Calculated properties

crystal & space group & system & expt. & functional & remark & result \\
\hline
AgCd$_{2}$InS$_{4}$ & #8 & - & - & DD-r²SCANH with spin-orbit coupling & - & computed band gap 1.59 eV \\
Eu$_{4}$In$_{2}$N & #141 & neutral vacant N site (Va$_{N}$) & - & DFT-r2SCAN & - & change of the net moment by a vacancy 2.18 μB \\
sodium oxide & #225 & - & formation enthalpy = -414.22 kJ/mol (298.15 K) & DFT-HSE06 & - & formation energy -1.20 eV/atom \\
B82-Zr$_{2}$Al(11-20) surface & - & - & - & DFT-r2SCAN & - & surface energy 1.79 J/m2 \\
gamma-Fe2SiO4 & Fd-3m & - & - & r²SCAN+U & - & computed band gap 2.61 eV \\
MnSc7W12O48 & P1 & - & - & DFT-r2SCAN & the magnetic order is undecided & largest atomic moment 3.26 μB; magnetisation 0.04 T; lead of parallel spins over the best other order 0.0 meV per magnetic atom \\
TiNbRe2 & Fm-3m & (110) surface & - & DFT-r2SCAN & on (110), N next to Re and Ti, H to Nb and Ti & barrier to splitting adsorbed NH3 in r2SCAN 0.45 eV; transition-state energy for splitting NH3 in r2SCAN -0.557 eV \\
cubic BaSnO3 & Pm-3m & - & - & r²SCAN+rVV10 & - & net magnetic moment 0.00 μB/atom \\
delafossite AgInO2 & R-3m & - & - & the Wannier-Mott model (on r²SCAN's masses and permittivity) & by the Wannier-Mott model & computed binding energy of the exciton that the optical gap counts 0.14 eV \\
HfZnAl2 & P4/mmm & (101) surface & - & DFT-r2SCAN & - & surface energy 1.88 J/m2 \\
Hf$_{2}$ON$_{2}$ & #1 & P interstitial (P$_{i}$) & - & the study of a defect (r²SCAN, against HSE06's band edges) & - & defect's formation energy in mid-gap, under the growth that favours it 2.34 eV; interstitial's formation energy in mid-gap, from its element 2.31 eV \\
YBi$_{7}$Cd$_{16}$Sb$_{8}$O$_{48}$ & #146 & - & - & r²SCANh & - & volume 13.6 Å³/atom \\